DFT results

SiO2(101) (α-cristobalite, single SiOH: 4.9 nm⁻²), Ge atom (in C6H18Cl2GeSbSi2; bonded to 2 Cl and Sb, and to O of the surface) of the adsorbed product of the step O-GeCl3* + Sb(SiMe3)3 → O-GeCl2(Sb(SiMe3)2)* + SiMe3Cl (earlier: GeCl4 binds at O-H and loses Cl as HCl), coverage 0.61 × 10¹⁴ cm⁻²
functional: r2SCAN ΔSCF on r2SCAN+rVV10 geometries
remark: not checked against measurements; a 3p hole stands in for the 3d one; the product may have lower forms; less sure, as electrons probably drifted into a level that the hole pulls down
ΔBE(Ge 3d5/2) vs. gas-phase GeCl4 (reference Ge bonded to 4 Cl): -2.05 eV
screening contribution to the Ge 3d5/2 binding energy shift with respect to Ge bound to 4 Cl atoms in gaseous GeCl4: -1.15 eV